Simulation summary

[LDA] Ca2SbCl in P3m1 (remark: doubtful): average high-frequency dielectric constant = 5.763, isotropically averaged refractive index n(λ → ∞) = 2.401
[LDA] ordered PbHf₀.₅Ti₀.₅O₃ in I4/m: average high-frequency dielectric constant = 7.456
[LDA] AlBP₂ in P-4m2 (remark: doubtful): average high-frequency dielectric constant = 10.19, isotropically averaged refractive index n(λ → ∞) = 3.192
[PBEsol] AgBr₂Cl₃Li₄ in Immm: average high-frequency dielectric constant = 3.673, isotropically averaged refractive index n(λ → ∞) = 1.917
[LDA] ordered Sc₀.₂₅Al₀.₅In₀.₂₅N in Pmmm: average high-frequency dielectric constant = 7.200, isotropically averaged refractive index n(λ → ∞) = 2.683
[r²SCAN+D3(BJ)] InN₃Sc₂ in C2/m: average high-frequency dielectric constant = 8.368
[PBEsol] ordered AlP₀.₆Sb₀.₄ in I-4m2 (remark: doubtful): average high-frequency dielectric constant = 10.18, isotropically averaged refractive index n(λ → ∞) = 3.190
[r²SCAN+D3(BJ)-ATM] ordered Sn₀.₇₅Ge₀.₂₅S₂ in I-42m: average high-frequency dielectric constant = 5.665, isotropically averaged refractive index n(λ → ∞) = 2.380
[PBE] N₂SSiTi in Cm: average high-frequency dielectric constant = 7.419
[PBEsol] ordered InGa₀.₅Al₀.₅O₃ in P-6m2: average high-frequency dielectric constant = 4.232
[r2SCAN] ordered Mg₀.₂Zn₀.₈O in Imm2: average high-frequency dielectric constant = 3.974, isotropically averaged refractive index n(λ → ∞) = 1.994
[r2SCAN] NaLi3H4 in Pm-3m: average high-frequency dielectric constant = 3.445
[PBEsol] BaSrZr2O6 in Imm2: average high-frequency dielectric constant = 4.812, isotropically averaged refractive index n(λ → ∞) = 2.194
[PBEsol] CaMgF4 in P4/mmm: average high-frequency dielectric constant = 2.270, isotropically averaged refractive index n(λ → ∞) = 1.507, linear birefringence (e-ray index minus o-ray index) = 0.010
[PBE] ordered Si₀.₅Ge₁.₅N₂O in P1: average high-frequency dielectric constant = 3.935, isotropically averaged refractive index n(λ → ∞) = 1.984
[PBE] Al6Sb5P in Cm (remark: doubtful): average high-frequency dielectric constant = 11.58, isotropically averaged refractive index n(λ → ∞) = 3.403
[PBEsol] ordered Ba₃Si₀.₅Ge₀.₅O₅ in I-42m: average high-frequency dielectric constant = 3.969, isotropically averaged refractive index n(λ → ∞) = 1.992, linear birefringence (e-ray index minus o-ray index) = -0.009
[PBE] Be2SeS in P-4m2: average high-frequency dielectric constant = 5.650, isotropically averaged refractive index n(λ → ∞) = 2.377, linear birefringence (e-ray index minus o-ray index) = 0.000
[PBEsol] Tl2TiF6 in P-3m1: average high-frequency dielectric constant = 3.328
[PBE] cubic rubidium hexabromostannate: average high-frequency dielectric constant = 3.268, isotropically averaged refractive index n(λ → ∞) = 1.808, linear birefringence (e-ray index minus o-ray index) = 0.000
[PBEsol] sodium antimonite in C2/c (remark: doubtful): average high-frequency dielectric constant = 4.700, isotropically averaged refractive index n(λ → ∞) = 2.168
[PBE] KO₃RbSn₂ in R-3m (remark: doubtful): average high-frequency dielectric constant = 4.876, isotropically averaged refractive index n(λ → ∞) = 2.208
[PBEsol] ordered Hf₀.₅Zr₀.₅Ge₀.₅Si₀.₅O₄ in I-4: average high-frequency dielectric constant = 4.633, isotropically averaged refractive index n(λ → ∞) = 2.152, linear birefringence (e-ray index minus o-ray index) = -0.040
[PBEsol] Al₂Ga₄NP₅ in C2 (remark: doubtful): average high-frequency dielectric constant = 10.07, isotropically averaged refractive index n(λ → ∞) = 3.174
[PBEsol] ordered Hf₀.₅Ti₀.₅O₂ in P2₁/m: average high-frequency dielectric constant = 3.580, isotropically averaged refractive index n(λ → ∞) = 1.892 [measured: Hf0.5Ti0.5O2 (orthorhombic, Pbcn): refractive index = 2.08 (film, at 550 nm, as deposited, XPS Hf:Ti 0.48:0.52)]
[PBEsol] Na2ZnS2 in Ibam: average high-frequency dielectric constant = 4.412, isotropically averaged refractive index n(λ → ∞) = 2.100
[r²SCAN+D4] Na3LiF4 in Pm-3m: average high-frequency dielectric constant = 1.849, isotropically averaged refractive index n(λ → ∞) = 1.360, linear birefringence (e-ray index minus o-ray index) = 0.000
[r2SCAN] ordered KI₀.₂₅Br₀.₅Cl₀.₂₅ in I4/mmm: average high-frequency dielectric constant = 2.745, isotropically averaged refractive index n(λ → ∞) = 1.657, linear birefringence (e-ray index minus o-ray index) = -0.006
[PBE] AuBiK₂ in Cmcm (remark: doubtful): average high-frequency dielectric constant = 9.392, isotropically averaged refractive index n(λ → ∞) = 3.065
[PBEsol] ordered SrHf₀.₅Ti₀.₅O₃ in P4mm: average high-frequency dielectric constant = 4.975
[LDA] rhombohedral lithium niobate in R3c: average high-frequency dielectric constant = 5.611, isotropically averaged refractive index n(λ → ∞) = 2.369, linear birefringence (e-ray index minus o-ray index) = -0.011 [measured: electronic permittivity = 4.5 (single crystal, at 1060 nm, square of refractive index at 1.06 um), refractive index = 2.15 (at 1300 nm), size of the birefringence = 0.09 (single crystal, at 589 nm)]
[PBE] cubic strontium titanate: average high-frequency dielectric constant = 6.337, isotropically averaged refractive index n(λ → ∞) = 2.517, linear birefringence (e-ray index minus o-ray index) = 0.000 [measured: electronic permittivity = 6.2 (from n squared), refractive index = 2.4028 (at 600 nm); SrTiO3 (phase not stated): size of the birefringence = 0.0024 (single crystal, fully 18O-substituted, approximate low-temperature maximum, under 1.40 kV/cm along [110], rotating analyzer)]